Simulation summary

SiH2CH3(ads) on Si-terminated t-MoSi2(112) (Mo precoverage = 19.4 nm⁻²) (1.24 nm² cell) was studied in rev-vdW-DF2 (remark: the surface itself rearranges; the layer rearranges into a lower form than its reference; an adsorbed state may be short-lived), where its shortest bond from adsorbate Si to surface Mo equals 2.56 Å, its shortest bond from adsorbate H to surface Mo equals 1.82 Å, its C-H bond length within the adsorbate equals 1.10 Å, its C-Si bond length within the adsorbate equals 1.89 Å and its longest Si-H bond length within the adsorbate equals 1.76 Å.